Al substituting for Si at the tetragonal MoSi₂(110)/N-terminated TiN(111) coincidence interface, Si-site substitutional solute 2.1 Å off the interface plane, 1 solute per 0.71 nm², 4:9 surface-cell ratio, 0.1° in-plane rotation, TiN under 0.9% and 0.6% strain | r2SCAN meta-GGA (remark: not checked against measurements; an idealized interface, with no sites tried inside the TiN) | segregation energy from a substitutional site in bulk MoSi2 (negative if bound): -0.06 eV
Co replacing Mo at the (114)[11̄0] STGB in C11b MoSi₂, Mo substitutional site, 2.1 Å off the boundary plane, 1 solute/0.81 nm² | r2SCAN meta-GGA (remark: not checked against measurements) | segregation energy from a substitutional site in bulk MoSi2 (negative if bound): -1.24 eV
Co-for-Mo substitution at the coincidence interface of Si-terminated 3C-SiC(111) on tetragonal MoSi₂(110), 1 solute per 0.71 nm², 4:9 surface unit cell match, twist angle 0.1°, SiC strain -2% and -2.3% | r2SCAN meta-GGA (remark: not checked against measurements; an idealized interface, with no sites tried inside the SiC) | segregation energy from a substitutional site in bulk MoSi2 (negative if bound) (most stable site): -1.97 eV
Cl on Si at the coincident-site interface of tetragonal MoSi₂ (110) and bcc Ta (110), one solute atom per 1.06 nm², with Ta strained 1.4% and -3.1% to fit a 3:7 surface-cell match at 24.7° rotation | DFT (PBEsol) (remark: not checked against measurements; an idealized interface, with no sites tried inside the Ta) | segregation energy from a substitutional site in bulk MoSi2 (negative if bound) (most stable site): -1.22 eV
substitutional Ti on Si sites at the MoSi₂(110)/TaN(0001) interface (tetragonal MoSi₂, Ta-terminated WC-type TaN), 1 solute per 0.71 nm², 4:9 surface unit cell match, twist angle 0.1°, TaN strain 2.8% and 2.5% | r2SCAN meta-GGA (remark: not checked against measurements; an idealized interface, with no sites tried inside the TaN) | segregation energy from a substitutional site in bulk MoSi2 (negative if bound) (most stable site): -1.08 eV
tetragonal MoSi₂(110)/β-Si₃N₄(0001) coincidence interface with S substituting for Si, substitutional at the Si site under greatest compression, 0.53 nm² per solute, 3:1 supercell matching, rotation 29.9°, in-plane strain in Si₃N₄ of 3.1% and 2.8% | r2SCAN meta-GGA (remark: not checked against measurements; an idealized interface, with no sites tried inside the Si3N4) | segregation energy from a substitutional site in bulk MoSi2 (negative if bound): -0.82 eV